Computed values

Calculations on an oxygen divacancy in hexagonal La2O3 (charge -3, spin 3/2, on the O site with 4 La at a mean 2.39 Å and the O site with 4 La at a mean 2.39 Å, about C2h symmetry, nucleus: La with 7 O at 2.37 to 2.78 Å, 3.8 Å from the atom with the most spin, mean of 2 alike) with DD-PBE0 on HSE06 geometries (remark: hardly checked against measurements for such a metal; the ground state is unsure; the orbital term is left out, and may be large; the isotropic part lacks core polarization) yield a ¹³⁹La isotropic hyperfine coupling constant of -29.5 MHz and a b(¹³⁹La) (A∥ = a_iso + 2b) of -2.68 MHz.